GGA-PBEsol gives Mn3V9Si4 (Pm-3m) (remark: doubtful: the cell and its end members may not have kept one structure) a ΔH_mix relative to Mn3Si (Fm-3m) and V3Si (Fm-3m) of 48.16 meV per atom.